According to r2SCAN+rVV10, TaTe<sub>5</sub>(041) surface [Cmcm] has a surface energy γ of 0.19 J m⁻². According to r2SCAN, Cu<sub>4</sub>Zn<sub>3</sub>Ga [P4/mmm] has a mass per unit volume of 8.58 g/cm3, an E<sub>compound</sub> − E<sub>competing</sub> phases of 20 meV atom⁻¹, an E<sub>coh</sub> per atom of 2.96 eV per atom and a DOS at the Fermi level of 0.22 per eV per atom.